{"compound": "KTaO3", "space_group": "R-3", "method": "PBEsol", "relative energy E_rel (reference: Pm3̄m structure) [meV atom⁻¹]": 42.29}
{"compound": "Ti₃In", "space_group": "I4/mmm", "method": "vdW-DF", "remark": "doubtful: it includes the strain energy of another functional's geometry", "relative energy E_rel (reference: Pm3̄m structure) [meV atom⁻¹]": -8.38}